Simulation summary

formula, symmetry, system, functional, remark, result
Ca₃Pd₂, P4/mbm, -, GGA-PBEsol, -, average DOS within approximately ±0.2 eV of the Fermi level 0.381 states/eV per atom; polycrystalline shear modulus in the Voigt-Reuss-Hill approximation 23.16 GPa; E_Hill 59.85 GPa; c11 75.32 GPa; c12 36.41 GPa; c13 36.94 GPa
Sr2Ir3Rh, R-3m, -, PET-MAD-S 1.6 (machine-learned potential), -, ΔE_f -0.34 eV per atom
Ba₄LaO₁₂Sn₃, Im3̄m, -, HISS, -, average DOS within approximately ±0.4 eV of the Fermi level 0.617 states/eV per atom
C₅NbSi₃W, P3m1, "neutral C-on-Si antisite defect (C_Si) (site 2 of 3), simulation box of 40 atoms", HISS+SOC, -, average DOS within approximately ±0.4 eV of the Fermi level 0.218 states/eV per atom
Cr3Si-type Nb₃Si, -, "Au dopant on a Si site (Au_Si), sublattice concentration 1/8", r2SCAN-L, -, average DOS within approximately ±0.4 eV of the Fermi level 1.031 states/eV per atom
RuSn₂, I4/mcm, "Os dopant on a Ru site (Os_Ru), sublattice concentration 1/8", r²SCAN, -, ΔE_sub 0.84 eV
α-MoB2, P6/mmm, "N substituting for B, 1 in 16", GGA-PBEsol, -, ΔE_sub 2.13 eV
Bi₄Pt₃Te₂, P31m, -, r2SCAN+SOC, -, average DOS within approximately ±0.4 eV of the Fermi level 0.394 states/eV per atom
HfNZr₃, Pm3̄m, -, HSEsol, -, average DOS within approximately ±0.4 eV of the Fermi level 0.702 states/eV per atom
TiNbPdZn, P4mm, -, HSE, -, average DOS within approximately ±0.4 eV of the Fermi level 0.531 states/eV per atom
Au₃BiCa₂, P6/mmm, "Zr dopant on a Ca site (Zr_Ca) (next to 12 Au and 2 Ca), sublattice concentration 1/12", TM, doubtful: it includes the strain energy of another functional's geometry, ΔE_sub 0.43 eV
AsPZr₃, Cmcm, -, HISS, -, average DOS within approximately ±0.4 eV of the Fermi level 0.357 states/eV per atom
Ga₄N₃P, -, "(112̄0) surface slab, around 8 Å in thickness, indices relative to the ordered structure's axes, outermost P exchanged for Sb", HSE12, -, calculated E_g 1.50 eV
Sc2IrInO8, Cmmm, "neutral Li interstitial, 24-atom cell, from the pure elements", LDA, doubtful: it includes the strain energy of another functional's geometry, defect formation energy -3.45 eV
AlGaSe₃TeZn, P1, "neutral missing Se atom (v_Se) (site 1 of 3), simulation box of 35 atoms", r²SCAN, -, average outward breathing displacement of the defect's nearest neighbours -0.110 Å; largest displacement of a host atom 0.700 Å
AlC₂Cr₄Ge (112̄0), P6̄m2, d_slab = 4.3 Å, r²SCAN, -, WF 4.12 eV